- ilmenite-type MgSnO3 (R-3): HSE06 formation energy from the elements -2.13 eV per atom
- Np3Zr3Ru4Pb2 (P4/mmm): PBE formation energy from the elements -0.25 eV per atom
- cubic cerium hexaboride (Pm-3m, cubic): r2SCAN formation energy from the elements -0.58 eV per atom; vs experiment: formation enthalpy = -81 kcal/mol (298 K)
- orthorhombic AgKO2 (Cmcm, orthorhombic): r2SCAN+rVV10 formation energy from the elements -0.80 eV per atom
- rhombohedral Zr2CaBaO6 (R3, rhombohedral): r2SCAN formation energy from the elements -3.55 eV per atom
- tetragonal Hf2Cu5Li3S8 (I-4m2, tetragonal): PBE formation energy from the elements -0.92 eV per atom
- tetragonal MnLiF5 (I-4, tetragonal): r2SCAN+U formation energy from the elements -2.70 eV per atom
- monoclinic RuMnNa2O4 (C2/m, monoclinic): r2SCAN+U formation energy from the elements -1.72 eV per atom
- orthorhombic TaTiO4 (Cmmm, orthorhombic), spin polarisation off: PBE formation energy from the elements -2.84 eV per atom
- ErPt2Si2 (P4/nmm): r2SCAN formation energy from the elements -1.14 eV per atom
- Li2CO3 (Cmc21): r2SCAN0 formation energy from the elements -2.03 eV per atom; vs experiment: Li2CO3 (monoclinic, C2/c): formation enthalpy = -1215.5 kJ/mol (298 K)
- hexagonal WVB4 (P6/mmm, hexagonal): r2SCAN formation energy from the elements -0.42 eV per atom
- cubic ZnCo7 (Fm-3m, cubic): r2SCAN formation energy from the elements 0.05 eV per atom
- cubic Co3HfB (Pm-3m, cubic): r2SCAN formation energy from the elements -0.30 eV per atom
- trigonal Au3BiS3 (P-3m1, trigonal): r2SCAN+D4 formation energy from the elements -0.07 eV per atom
- ZrBe (Cmcm): PBE formation energy from the elements -0.07 eV per atom
- monoclinic KHgC3N3 (P2_1, monoclinic): r2SCAN+rVV10 formation energy from the elements 0.18 eV per atom
- cubic NbFeF6 (Fm-3m, cubic): PBE formation energy from the elements -2.61 eV per atom
- tetragonal AlFeNiO4 (P4_122, tetragonal): r2SCAN+U formation energy from the elements -2.15 eV per atom
- orthorhombic RuNdB2 (Pnma, orthorhombic): PBE formation energy from the elements -0.43 eV per atom
- orthorhombic iron orthovanadate (Cmmm, orthorhombic): r2SCAN+U formation energy from the elements -1.91 eV per atom; vs experiment: FeVO4 (P-1): formation enthalpy = -277.72 kcal/mol, or -2.0072 eV/atom (298 K)
- cubic InCu4Sc (F-43m, cubic): r2SCAN formation energy from the elements -0.30 eV per atom
- tetragonal InPd5Se (P4/mmm, tetragonal): r2SCAN formation energy from the elements -0.41 eV per atom
- orthorhombic VTi2NaO6 (Cmcm, orthorhombic): r2SCAN+rVV10 formation energy from the elements -2.98 eV per atom